Calculated properties

HISS predicts that extra O atom at an interstitial site near the amorphous Hf<sub>0.5</sub>Zr<sub>0.5</sub>O<sub>2</sub>/amorphous SiO<sub>2</sub> interface (4.0 Å into the amorphous Hf0.5Zr0.5O2 from interface 1, bonded to 3 Hf + 1 O at charge +2, bonded to 1 Hf + 1 Si at charge -2) (remark: one site in one model; a metastable level in HSE06; includes a wider rearrangement of the stack; the defect moves or rebonds away from this site; not converged with the cell's size; its depth differs with its charge; the same calculation in HSE06 missed its lab check) has a (0/-1) charge transition level above the a-Hf<sub>0.5</sub>Zr<sub>0.5</sub>O<sub>2</sub> VBM of 2.70 eV.